Computed values

vdW-DF3-opt2 gives a 2D sheet of ScSe2 (P-1, no. 2) (2 monolayers) a VBM depth below vacuum of 6.2 eV.
WC predicts that the (001) ScSi surface (Pnma, no. 62) (thickness t = 5.3 Å) has a D(E) averaged from about 0.2 eV below to about 0.2 eV above EF of 1.196 states/eV per atom.